Calculated properties

| crystal | space group | system | theory | remark | lowest principal value of the elastic dipole difference, saddle point minus orientation-averaged ground state (positive = expansive) [eV] | second-largest eigenvalue of the migration dipole tensor P<sub>sad</sub> − ⟨P<sub>gs</sub>⟩, ground state averaged over its orientations, positive sign for dilation [eV] | largest eigenvalue of ΔP<sub>ij</sub> = P<sub>ij</sub>(saddle) − ⟨P<sub>ij</sub>(ground state)⟩ averaged over orientations (positive for lattice expansion) [eV] |
|---|---|---|---|---|---|---|---|
| anatase (TiO<sub>2</sub>) | - | silver interstitial migration, path: the lowest for long-range travel, charge +2 | r2SCAN meta-GGA | the supercell may bias an open shell's anisotropy; not checked against measurements | -6.8 | 6.1 | 12.7 |
| sinoite (Si<sub>2</sub>N<sub>2</sub>O) | - | chromium interstitial migration, path: the lowest for long-range travel along one line, charge +1 | r2SCAN meta-GGA | the supercell may bias an open shell's anisotropy; not checked against measurements | 2.7 | 2.9 | 8.7 |
| zinc-blende InP | F-43m | calcium–vacancy pair moving on the indium sublattice, path: the lowest for long-range travel, charge -4 | DFT (PBEsol) | the pair may not be bound; a rival form or path lies close; the same calculation in r2SCAN missed its lab check | -7.5 | 0.3 | 2.3 |